DFT results

According to LDA, As_Ge (next to 4 Sn) in Sn5Ge7 in P3, #143 (1 in 21) has a density of states N(E) averaged over approximately EF ± 0.4 eV of 0.204 states/eV per atom.
According to r2SCAN+SOC, H_i^× in LaPdGa in P-6m2, #187 (36-atom cell) has a density of states N(E) averaged over approximately EF ± 0.4 eV of 0.691 states/eV per atom.